Computed values

Compound, Space group, System, Functional, Remark, Enthalpy of formation [eV atom⁻¹], experiment
In3Al2BN6, Cm, -, PET-OMAD-S (machine-learned potential), -, -0.4, -
oP10-chromium tetraboride, -, -, PET-OMat-S (machine-learned potential), -, -0.3, -
Ag2FCl, R-3m, -, DFT-PBE, -, -0.7, -
TiSi2O6, C222, -, DFT-PBEsol, -, -2.9, -
ordered Sn0.2Si0.3Ge0.5, Imm2, -, DFT-PBEsol, -, 0.1, -
TaFe3, Fm-3m, -, MACE-MPA-0 (machine-learned potential), -, -0.1, -
ordered In0.5Ga0.5Te, P-6m2, -, DFT (LDA), -, -0.3, -
cubic perovskite AgMgF3, -, -, DFT-r2SCAN, -, -2.8, -
ordered MgSn0.5Si0.5N2, C2, -, SevenNet-l3i5 (machine-learned potential), -, -0.8, -
ordered MnGa0.5Al0.5In, P4mm, -, SCAN, not the ground state; doubtful: it includes the strain energy of another functional's geometry, -0.1, -
Ta4HfNbC2N4, P3m1, -, BLYP, doubtful: it includes the strain energy of another functional's geometry, -1.0, -
RuPd2NiSi2, P3m1, -, DFT-PBE, doubtful: it includes the strain energy of another functional's geometry, -0.4, -
TiSiC2, P3m1, -, DFT-r2SCAN, -, -0.3, -
ScCuSTe, Pmm2, -, DFT (LDA), doubtful: it includes the strain energy of another functional's geometry, -1.0, -
ordered W0.5Mo0.5S0.75Te1.25, Pm, -, PBE+D3(BJ), -, -0.4, -
AlB5N6, P-6m2, -, PBE+D3(BJ), -, -0.8, -
RhPt2Ni, P3m1, -, DFT-PBEsol, -, 0.1, -
Ca2TiSnO6, P4/mmm, -, DFT-PBE, -, -2.6, -
ordered K0.5Na0.5Br, P-3m1, -, PET-OMAD-S (machine-learned potential), -, -1.7, -
tetragonal LaC2, I4/mmm, -, PET-OMat-S (machine-learned potential), -, -0.2, formation enthalpy = -17 kcal/mol (298 K)
Pb2ZrGeO6, Pmm2, -, DFT (LDA), doubtful: it includes the strain energy of another functional's geometry, -2.3, -
ZrPtSe4, P2/m, -, WC, doubtful: it includes the strain energy of another functional's geometry, -0.8, -
perovskite RbVF3, -, -, DFT-PBEsol, -, -2.6, -
ordered WS1.5Te0.5, P-3m1, P3m1 order with 5% unlike pairs, PET-MAD-S 1.6+D3(BJ) (machine-learned potential), -, -0.7, -
RbCr3P5O19, Cm, -, PBE+U, -, -2.5, -
CuPt-ordered InAs0.5Sb0.5, R3m, -, DFT-PBEsol, doubtful: it includes the strain energy of another functional's geometry, -0.1, -
IrNi3Si8, P4/mmm, -, DFT-PBE, -, -0.4, -
ZnSb2TiS6, R3, -, DFT-PBE, -, -0.7, -
Co5Pd3Si2Ge2, Pmm2, -, DFT-PBE, -, -0.3, -
B5P2As2Sb, I-4m2, -, PET-OMAD-S+D3(BJ) (machine-learned potential), -, -0.1, -
thallium monoselenide, I4/mcm, -, DFT-r2SCAN, -, -0.3, "TlSe (α, I4/mcm): formation enthalpy = -61 kJ/mol, or -0.316 eV/atom (298.15 K, electrochemical cell)"
Au2In6Bi, P-3m1, -, SevenNet-0 (machine-learned potential), -, -0.2, -